Simulation summary

NaGaP in C2/m, no. 12 by derived from r2SCAN and from AFQMC on cohesion (with the RPA's size correction) → cohesive energy density (CED) by auxiliary-field QMC 0.1404 eV/Å³
MgAl2GeN4 in Pmn2_1, no. 31 by derived from r2SCAN and from AFQMC on cohesion (with the RPA's size correction) → cohesive energy density (CED) by auxiliary-field QMC 0.472 eV/Å³
NaCaP in P-62m by derived from r2SCAN and from AFQMC on cohesion (with the RPA's size correction) → cohesive energy density (CED) by auxiliary-field QMC 0.1348 eV/Å³
wurtsalt ZnZrN2 by derived from r2SCAN and from AFQMC on cohesion (with the RPA's size correction) → cohesive energy density (CED) by auxiliary-field QMC 0.4432 eV/Å³
Na2Ti2O5 in C2/m, no. 12 by derived from r2SCAN and from AFQMC on cohesion (with the RPA's size correction) → cohesive energy density (CED) by auxiliary-field QMC 0.4141 eV/Å³
ordered BeGe0.5Si0.5P2 in I-4, no. 82 by derived from r2SCAN and from AFQMC on cohesion (with the RPA's size correction) → cohesive energy density (CED) by auxiliary-field QMC 0.2434 eV/Å³
CaZn2N2 in P-3m1 by derived from r2SCAN and from AFQMC on cohesion (with the RPA's size correction) → cohesive energy density (CED) by auxiliary-field QMC 0.2773 eV/Å³
Al2SiTe in I-42d, no. 122 by derived from r2SCAN and from AFQMC on cohesion (with the RPA's size correction) → cohesive energy density (CED) by auxiliary-field QMC 0.1435 eV/Å³
NaAlP in C2/m, no. 12 by derived from r2SCAN and from AFQMC on cohesion (with the RPA's size correction) → cohesive energy density (CED) by auxiliary-field QMC 0.1529 eV/Å³
thortveitite-type In2Ge2O7 in C2/m by derived from r2SCAN and from AFQMC on cohesion (with the RPA's size correction) → cohesive energy density (CED) by auxiliary-field QMC 0.3725 eV/Å³
chalcopyrite MgSiP2 by derived from r2SCAN and from AFQMC on cohesion (with the RPA's size correction) → cohesive energy density (CED) by auxiliary-field QMC 0.1853 eV/Å³
MgB4 in Pnma by derived from r2SCAN and from AFQMC on cohesion (with the RPA's size correction) → cohesive energy density (CED) by auxiliary-field QMC 0.591 eV/Å³
scheelite-type BaWO4 in I41/a by derived from r2SCAN and from AFQMC on cohesion (with the RPA's size correction) → cohesive energy density (CED) by auxiliary-field QMC 0.3827 eV/Å³
thortveitite-type Mg2As2O7 by derived from r2SCAN and from AFQMC on cohesion (with the RPA's size correction) → cohesive energy density (CED) by auxiliary-field QMC 0.3986 eV/Å³
ordered Mg0.75Zn0.25S in P-43m, no. 215 by derived from r2SCAN and from AFQMC on cohesion (with the RPA's size correction) → cohesive energy density (CED) by auxiliary-field QMC 0.1727 eV/Å³
orthorhombic BeSiN2 by derived from r2SCAN and from AFQMC on cohesion (with the RPA's size correction) → cohesive energy density (CED) by auxiliary-field QMC 0.7103 eV/Å³